Calculated properties

With HSE06 + spin-orbit coupling, we obtain for the AlSb/In₀.₆₈₇₅Ga₀.₃₁₂₅P₀.₃₁₂₅Sb₀.₆₈₇₅ heterojunction, coherently strained to (001)-oriented AlSb a VBO (AlSb − In₀.₆₈₇₅Ga₀.₃₁₂₅P₀.₃₁₂₅Sb₀.₆₈₇₅) of -0.346 eV and a theoretical energy gap of AlSb of 1.54 eV.